{"formula": "monoclinic AsGeLa₄Te₂", "sg": "P2/m, no. 10", "xc": "r2SCAN+rVV10", "remark": "metallic, and in good metals electrons carry most of the heat", "bulk modulus divided by modulus of rigidity": 1.73, "longitudinal sound velocity [km s⁻¹]": 4.21, "speed of sound (transverse waves) [km s⁻¹]": 2.41, "vm [km s⁻¹]": 2.67, "Debye characteristic temperature [K]": 251, "κ_min [W/mK]": 0.50}
{"formula": "Cr3AlC", "sg": "Pm-3m", "xc": "DFT-r2SCAN", "remark": "metallic, and in good metals electrons carry most of the heat", "bulk modulus divided by modulus of rigidity": 1.16, "longitudinal sound velocity [km s⁻¹]": 8.08, "speed of sound (transverse waves) [km s⁻¹]": 5.11, "vm [km s⁻¹]": 5.62, "Debye characteristic temperature [K]": 726, "κ_min [W/mK]": 1.9}